DFT results

TaO2I in Cmcm, #63
functional: derived from perturbation theory for the dielectric response (r2SCAN)
largest principal component of the Born dynamical charge on tantalum: 9.79 e
highest principal index of refraction: 2.56